Computed values

- ZrMoO4 (Cmmm), neutral Mo-site vacancy, 24-atom cell: DFT (PBEsol) N(E) within ~0.4 eV of EF 0.249 states/eV per atom, electron spin polarization in an energy window around EF 51.07 %, total spin magnetic moment of the cell 1.993 μB, largest single-site spin moment (m_max) 0.963 μB